Calculated properties

1. tetragonal ordered Hf0.8Ti0.2N (space group I4/m): SevenNet-l3i5 (machine-learned potential) G_H 118.0 GPa, VRH Young's modulus 307.1 GPa, C11 451.7 GPa, C12 171.5 GPa, C13 148.7 GPa, C33 485.1 GPa
2. wadsleyite (Mg2SiO4) (space group Imma), Cd substituting for Si, 1 in 8: r²SCAN total spin moment per cell 2 Bohr magnetons, maximum site-projected spin moment 0.453 Bohr magnetons
3. triclinic ordered Hf4Al1.5Ga0.5S (space group P1): GGA-PBEsol (remark: doubtful: it relaxed to a cell whose proportions differ from the given one's by over 8%) enthalpy of formation -0.69 eV/atom
4. MgBi2O6 (space group P42/mnm): SCAN0 computed largest energy gap near the Fermi level 1.920 eV, computed highest occupied to lowest unoccupied eigenvalue gap 1.920 eV [experiment: band gap = 1.8 eV (approximate, n-type conducting)]
5. ZnCu2PdY4, thin (11-20)-oriented layer, about 7 Å thick ({110} on the underlying cubic axes), with Au for the outermost Cu: rev-vdW-DF2 average DOS within approximately ±0.2 eV of the Fermi level 0.850 states/eV per atom
6. monoclinic Bi2RhY (space group C2/m): SOGGA computed band-gap energy 0.00 eV
7. hexagonal MoV2B6 (space group P6/mmm), neutral Mo monovacancy, 54-atom cell: HSE average DOS within approximately ±0.4 eV of the Fermi level 0.287 states/eV per atom
8. tetragonal AgRuScY (space group P4mm), neutral B interstitial, 32-atom cell, from the pure elements: PET-OMat-S (machine-learned potential) E_form 0.42 eV
9. (11-20) rhombohedral NiCoFe2 surface (space group R3m), 4.9 Å film: GGA-PBEsol maximum site-projected spin moment 2.917 Bohr magnetons
10. orthorhombic PtTiSi2 (space group Pmn21), Si-site Ga (next to 4 Pt, 3 Si and 3 Ti), 1 in 16: r²SCAN substitution energy E_sub -0.37 eV
11. hexagonal Hf2S (space group P63/mmc), Hf-site Pd, 3.57% Pd: rev-vdW-DF2 average DOS within approximately ±0.4 eV of the Fermi level 0.428 states/eV per atom
12. (110) tetragonal Al2Ru3Mo surface (space group P4/mmm), 8.4 Å film: HSE WF 4.79 eV
13. BaPtZn (space group P63/mmc), Rb substituting for Ba, 1 in 8: vdW-DF3-opt1 (remark: doubtful) average DOS within approximately ±0.4 eV of the Fermi level 0.338 states/eV per atom
14. trigonal Mo2W3TaN6 (space group P3m1): HSE average DOS within approximately ±0.4 eV of the Fermi level 0.527 states/eV per atom
15. tetragonal Al3NiPtCo (space group P4/mmm): r2SCAN+rVV10 average DOS within approximately ±0.4 eV of the Fermi level 0.414 states/eV per atom
16. orthorhombic CoAuNa2O4 (space group Amm2): HSE (remark: not the ground state) lattice parameter a 5.642 Å, length of lattice vector b 3.676 Å, c-axis lattice parameter 11.07 Å
17. monoclinic Zr15C11NO3 (space group Cm): BLYP average DOS within approximately ±0.4 eV of the Fermi level 0.309 states/eV per atom
18. TiNbMo (space group P3m1), (11-20) surface, 4.5 Å film: r2SCAN+D3(BJ)-ATM+SOC WF 4.41 eV
19. cubic Fe4TaSc (space group F-43m): PBEsol+DMFT largest local d moment surviving at long times in the paramagnet 0.898 Bohr magnetons, largest instantaneous d-electron local moment 2.013 Bohr magnetons
20. tetragonal Sn2AgPdLa (space group P4/nmm), neutral Pd monovacancy, 30-atom cell: r2SCAN+SOC average DOS within approximately ±0.4 eV of the Fermi level 0.426 states/eV per atom
21. NbRh3 (space group Pm-3m), (311) surface, 7.0 Å film: LDA (remark: doubtful: it includes the strain energy of another functional's geometry) surface formation energy 3.41 J/m²
22. hexagonal BaGeAs (space group P-6m2): MACE-MPA-0 (machine-learned potential) (remark: without LO-TO splitting) ω_max(Γ) 136 1/cm
23. monoclinic Al3ScHf (space group C2): r²SCAN crystal density 5.465 g/cm3, mean distance to the closest neighbouring atom 2.729 Å, lattice parameter a 13.89 Å, length of lattice vector b 5.549 Å, c-axis lattice parameter 9.604 Å, β (conventional cell) 90.19 deg
24. rhombohedral BiSnIn2Au2 (space group R3m): r2SCAN+SOC average DOS within approximately ±0.2 eV of the Fermi level 0.334 states/eV per atom
25. (11-20) rhombohedral ordered BaSe0.5Te0.5 surface (space group R-3m), 19.0 Å film: HSE VBM depth below vacuum 4.41 eV
26. orthorhombic MgRa2Sb2 (space group Ibam), Sb-site Ge, 1 in 12: r2SCAN+rVV10 total spin moment per cell 1 Bohr magnetons, maximum site-projected spin moment 0.331 Bohr magnetons
27. (101) tetragonal Bi2CoTi4 surface (space group I4/mcm), 8.7 Å film: HSEsol computed band-gap energy 0.00 eV
28. MnNiP (space group P-62m), Pt substituting for Ni, 11.1% Pt: LDA average DOS within approximately ±0.4 eV of the Fermi level 0.673 states/eV per atom, DOS spin polarization near E_F -45.05 %, total spin moment per cell 19.96 Bohr magnetons, maximum site-projected spin moment 2.445 Bohr magnetons
29. (0001) rhombohedral MoV4 surface (space group R-3m), 13.0 Å film: r2SCAN+SOC average DOS within approximately ±0.2 eV of the Fermi level 1.498 states/eV per atom
30. AuBiTe (space group P213), (001) surface, 10.3 Å film: HSE12s E_vac − E_CBM 4.35 eV
31. (001) orthorhombic Ir2Si surface (space group Pnma), 3.8 Å film: r2SCAN+SOC WF 4.85 eV
32. orthorhombic ordered Ba0.5Sr1.5Zn4AlSn3 (space group Fmm2): r²SCAN crystal density 5.961 g/cm3, mean distance to the closest neighbouring atom 2.850 Å, lattice parameter a 9.047 Å, length of lattice vector b 9.056 Å, c-axis lattice parameter 22.98 Å, Ba–neighbour distance averaged over the 16 closest atoms 3.571 Å